Calculated properties

Formula & Symmetry & Method & Magnetic moment [Bohr magnetons per atom] \\
\hline
AuSb2H4F16 & P-1, #2 & r²SCAN+rVV10 & 0.0 \\
Zr6Fe2N & P21/c & r²SCAN & 0.0 \\
Al5Co2Zr & I4/mmm, #139 & r²SCAN & 0.1 \\
KVI4 & P-1 & r²SCAN+U+rVV10 & 0.0 \\
IrSnFeO6 & P-31c, #163 & r²SCAN+U & 0.3 \\
GaIn2Ba5 & Pbam, #55 & r²SCAN & 0.0 \\
FeCu3Fr2F12 & C2/m, #12 & r²SCAN+U & 0.2 \\
Pa6BCl15 & Im-3m, #229 & r²SCAN+rVV10 & 0.0 \\
MnMgRbCl6 & C2, #5 & r²SCAN+U+rVV10 & 0.4 \\
Zn11Mn3 & Immm, #71 & r²SCAN & 0.0 \\
Mn8MoZr3 & P1, #1 & r²SCAN & 0.4 \\
Co4Hf3As4 & Pm, #6 & r²SCAN & 0.3 \\
La4RhGe3 & Pmm2 & r²SCAN & 0.1 \\
FrMn2P6O18 & C2/m & r²SCAN+U & 0.0 \\
Ti5Te8 & C2/m, #12 & r²SCAN+rVV10 & 0.0 \\
NbTa2Ti6 & Ibam, #72 & r²SCAN & 0.0 \\
Ti3Sb & Cmcm & r²SCAN & 0.0 \\
PuFeBaO6 & P-31c, #163 & r²SCAN+U & 0.7 \\
Ca2Mn12P7 & P-6 & r²SCAN & 0.1 \\
RhMn3Li3S8 & R-3m, #166 & r²SCAN & 0.2 \\
Mn2La3Si2N3 & I4/mmm, #139 & r²SCAN & 0.0 \\
Nb3NaCl8 & R-3m, #166 & r²SCAN & 0.0 \\
MnNaRbCl6 & P312, #149 & r²SCAN+U+rVV10 & 0.3 \\
YbAmO4 & R-3m & r²SCAN & 0.5 \\